Simulation summary

Ag1 Au1 Cu1 In1 in Pmm2, (1,1) superlattice
functional: PBE
atomic volume: 17.7 Å3/atom